Calculated properties

SnSi5C6 (Pm)
functional: DFT-PBEsol
K0: 203 GPa